crystal & system & theory & remark & result \\
\hline
Ni deposited on Ni(111) by thermal ALD, precursor Ni(dmap)2, co-reactant N₂O & doses: 10 Pa for 2 s then 100 Pa for 10 s, with 5 s purges, dmap: 1-dimethylamino-2-propoxide & a mean-field microkinetic model on optB88-vdW//rev-vdW-DF2 (worse than guessing on published processes) & this model missed its lab check; the model has no sink for the precursor's carbon, so any that stays limits growth; no growth of Ni, with solid C favoured; that may be false, as this functional puts deposition too far uphill & net Ni deposition per ALD cycle at 100 °C 0.00 atoms/nm² \\
thermal ALD of NiSi on Ni/Si-terminated NiSi(010) (axes b < a < c) from Ni(acac)2, then SiH3CH3 & doses: 10 Pa for 2 s then 100 Pa for 10 s, with 5 s purges, acac: acetylacetonate & a mean-field microkinetic model on optB88-vdW//rev-vdW-DF2 (worse than guessing on published processes) & this model missed its lab check; the precursor already loosens a ligand as it lands; the model has no sink for the precursor's carbon, so any that stays limits growth; saturation is unsure, as dense layers rebuild the surface; no growth of NiSi, with solid C favoured; that may be false, as this functional puts deposition too far uphill & net Ni deposition per ALD cycle at 100 °C 0.00 atoms/nm²; net Si deposition per ALD cycle at 100 °C 0.00 atoms/nm²; net Ni deposition per ALD cycle at 200 °C 0.0058 atoms/nm²; net Si deposition per ALD cycle at 200 °C 0.012 atoms/nm² \\